ErCoC (space group P42/mmc) (-0.8% uniaxial strain along [100]) was studied in HSE06 hybrid DFT, where its mean density of states in a window of roughly ±0.2 eV centred on EF equals 0.208 states/eV per atom, its spin polarisation near the Fermi level equals 23.08 % and its largest local magnetic moment (spin contribution) equals 2.971 Bohr magnetons.

In2Sr3O6 (space group No. 139) (-1.5% biaxial strain in the (001) plane) was studied in DFT (PBEsol), where its atomic volume equals 15.3 Å3/atom.

SrB6 (space group No. 221) (-0.75% uniaxial strain along [110]) was studied in r2SCAN meta-GGA, where its strain energy equals 0.454 meV/atom and its uniaxial stress (tension positive) equals -1.779 GPa.

rock-salt GaTe was studied in r2SCAN meta-GGA, where its mean density of states in a window of roughly ±0.2 eV centred on EF equals 0.393 states/eV per atom and its ⟨vF⟩ equals 11.47 10⁵ m/s.

Within HSE06 hybrid DFT, Mg6S3SeTe2 (space group No. 8) is found to have a calculated band-gap energy of 2.68 eV.

Zn3FeZr2 (space group No. 194) was studied in r2SCAN meta-GGA (remark: doubtful; without LO-TO splitting), where its highest-frequency Γ mode without LO–TO splitting equals 284 cm^-1.

Within GW (G0W0@r2SCAN), a sheet of WMoS3Se (+2% uniaxial strain in its plane, at right angles to a shortest lattice vector) is found to have a calculated band-gap energy of 2.52 eV.

Within DFT (PBEsol), NiSi2 (space group Fm-3m) is found to have a lattice parameter a of 5.400 Å, a D_calc of 4.846 g/cm³ and an average nearest-neighbour interatomic distance of 2.338 Å. Experimentally, NiSi2 (Fm-3m) has a = 5.39 Å (fluorite) and a density of 4.859 g/cm³ (C1, X-ray).